chalcopyrite ZnSnP2 (I-42d)
functional: an optimally tuned hybrid (PBE-based, with a spin-orbit correction)
offset of the lowest direct gap above the band gap, calculated with the optimally tuned hybrid: 0.00 eV

Zn₂SnSiP₄ (I-4)
functional: an optimally tuned hybrid (PBE-based, with a spin-orbit correction)
offset of the lowest direct gap above the band gap, calculated with the optimally tuned hybrid: 0.22 eV